Calculated properties

With PBEsol, we obtain for TaWMoRh in P4mm a density of states within about 0.2 eV of the Fermi level of 0.907 states/eV per atom, a mean Fermi velocity of 3.472 10⁵ m/s, a shear modulus (Hill average) of 91.83 GPa, a Young's modulus (Hill average) of 247.6 GPa, an elastic constant C11 of 375.1 GPa and an elastic constant C12 of 242.1 GPa.
Calculations on A15 Nb$_{3}$Au ((111)-plane biaxial strain: +3%, cell clamped out of plane) with HISS yield a density of states within about 0.2 eV of the Fermi level of 1.069 states/eV per atom, an energy relative to the unstrained cell of 40.47 meV/atom and a mean in-plane stress, positive in tension of 11.63 GPa.
With PBEsol, we obtain for L12 PdCu3 in Pm-3m (at 1.5 GPa) a density of states within about 0.2 eV of the Fermi level of 0.385 states/eV per atom and a mean Fermi velocity of 6.891 10⁵ m/s.
Calculations on CrFe$_{2}$Ni in P4/mmm (pressurized to 2.5 GPa) with LDA (VWN) (remark: doubtful: the run may have ended in a false, metastable or unconverged electronic or spin state) yield a density of states within about 0.2 eV of the Fermi level of 1.507 states/eV per atom, a mean Fermi velocity of 2.002 10⁵ m/s and a largest spin moment on one atom of 0.000 μB.
Calculations on Zr$_{6}$WPt in I4/mmm (pressurized to 4.5 GPa) with HSE06 yield a density of states within about 0.2 eV of the Fermi level of 0.735 states/eV per atom.
Calculations on Sc$_{3}$GeTe$_{2}$ in P-3m1 (fixed Y$_{3}$GeTe$_{2}$ cell) with LDA yield a density of states within about 0.2 eV of the Fermi level of 0.630 states/eV per atom.
Calculations on SrPd$_{2}$Sb in R-3m with r2SCAN yield a density of states within about 0.2 eV of the Fermi level of 0.428 states/eV per atom, a mean Fermi velocity of 6.126 10⁵ m/s, a Drude plasma energy (mean over directions) of 4.834 eV, a Drude plasma energy (in the basal plane) of 5.842 eV, a Drude plasma energy (along c) of 1.354 eV and a resistivity times mean free path, ρλ (mean over directions) of 16.71 10⁻¹⁶ Ω m².
With PBEsol+SOC, we obtain for Sc2RuPd in P4/mmm a density of states within about 0.2 eV of the Fermi level of 0.307 states/eV per atom.